r2SCAN meta-GGA run on SrPS3 (space group P2_1/c) finished: magnetization M = 0.00 μ_B/atom
r2SCAN+rVV10 run on titanium niobium selenide TiNbSe4 (space group R3m) finished: cell volume per atom = 22.2 A^3/atom
DFT (PBE) run on Zr6BSe3 (space group P6_322) finished: cell volume per atom = 20.4 A^3/atom
r2SCAN meta-GGA run on magnesium tin nitride MgSnN2 (space group Pmc2_1) finished: E_f = -0.50 eV atom⁻¹
r2SCAN+U run on YBO3 (space group Pnma) finished: calculated Eg (direct) = 5.52 eV
r2SCAN meta-GGA run on LaPt3B2 (space group P6/mmm) finished: maximum magnetic moment on an individual atom = 0.12 μ_B, volume magnetization μ0M = 0.03 T, Fermi-level spin polarization magnitude = 11 %, magnetic energy difference ΔE = E_other − EFM (lowest-energy other order) = 10 meV per magnetic atom
HSE06 hybrid DFT run on sodium rhenium oxide NaReO4 (space group P-43m) finished: calculated Eg (direct) = 6.00 eV
r2SCAN meta-GGA run on CaTiMoO5 (space group Pmn21) finished: magnetization M = 0.00 μ_B/atom
DFT (PBE) run on ordered BeGe0.6Si0.4N2 (space group P1) finished: E_f = -0.81 eV atom⁻¹
r2SCAN+U run on 2H-FeAgO2 (space group P6_3/mmc) finished: maximum magnetic moment on an individual atom = 4.02 μ_B, volume magnetization μ0M = 0.00 T
r2SCAN meta-GGA run on NiCrO5P (space group C2/c) finished: maximum magnetic moment on an individual atom = 2.41 μ_B, volume magnetization μ0M = 0.14 T, magnetic energy difference ΔE = E_other − EFM (lowest-energy other order) = -25 meV per magnetic atom
DFT (PBE) run on uranium ruthenium antimonide URuSb (space group P-62m) finished: calculated band gap = 0.00 eV